compound & symmetry & system & method & result \\
\hline
ordered AlAs0.5P0.5 & P-4m2, #115 & - & an optimally tuned hybrid (PBE-based, with a spin-orbit correction) & theoretical smallest vertical gap minus fundamental gap at the optimally tuned hybrid level 0.21 eV \\
NaSiBO4 & I-4, #82 & - & DFT (r2SCAN) & ΔE_f -2.72 eV/atom \\
Sr6Nb2O11 & P1, #1 & - & r2SCAN+rVV10 & V/N 15.8 Å^3/atom \\
MgNiIr5CdB2 & P4_2/mnm, #136 & - & DFT (r2SCAN) & ΔE_f -0.26 eV/atom \\
In3P3Se4S8 & C2, #5 & - & HSE06+D3 & theoretical smallest direct band-gap energy E_g,dir 3.20 eV \\
Al2Cr3O12 & Pbcn & neutral O vacancy & DFT (r2SCAN) & change in total cell magnetization due to one vacancy 2 μ_B \\
Nb2Si & Pnma, #62 & - & DFT (r2SCAN) & bulk modulus B 197 GPa \\
Fe4GaB4 & Immm, #71 & - & DFT (r2SCAN) & mass density 7.15 g/cm^3; E_compound − E_competing phases 45 meV atom⁻¹; crystal binding energy relative to isolated atoms 5.33 eV/atom; D(E_F) 0.40 per eV per atom \\